With r²SCAN with half a core hole, we obtain for an O atom (neighbours Ga at 1.76 Å (which has 4 O), Ga at 1.78 Å (4 O)) in glassy Ga2O3 (quenched, defect-free, sample ID 5, 1 eV broadening applied, energy calibrant: measured ZnO peak) (remark: such values missed their lab check; a learned potential made the glass) an oxygen K-edge XAS onset (0.25 Mb cross-section threshold) of 532.03 eV, a spectral centroid Ec of the oxygen K-edge absorption in the range 528 to 548 eV of 538.85 eV, an O K-edge XAS peak position (1st of 2 peaks) of 535.6 eV and an energy of the 2nd of 2 peaks in the O K-edge XANES of 541.6 eV.

With LAK with a full core hole on r²SCAN geometries, we obtain for an O atom (of a hydroxyl; neighbours Ga at 2.03 Å (which has 5 O), Ga at 2.10 Å (5 O), In at 2.31 Å (6 O); H at 0.971 Å; 0.97 Å from the defect) at interstitial H (charge +1; as a hydroxyl; nearest metals Ga at 2.5 Å, In at 2.6 Å, Ga at 2.6 Å, Ga at 2.7 Å and In at 2.8 Å) in amorphous indium-gallium oxide (1:1 In:Ga) (spectral broadening 1 eV, measured ZnO peak used as the energy calibration standard) (remark: such values missed their lab check; a learned potential made the glass; includes a lasting rearrangement of the glass) an oxygen K-edge XAS onset (0.25 Mb cross-section threshold) of 533.64 eV, a spectral centroid Ec of the oxygen K-edge absorption in the range 528 to 548 eV of 539.72 eV, an O K-edge XAS peak position (1st of 3 peaks) of 536.1 eV, an energy of the 2nd of 3 peaks in the O K-edge XANES of 538.9 eV and a position of the 3rd of 3 oxygen K-edge X-ray absorption peaks of 542.8 eV.